Q: What does r²SCAN give for the (110) surface of Pd3Ag4 [Immm]?
A: The r2SCAN energy change on adsorption of O₂ without dissociation is -0.68 eV.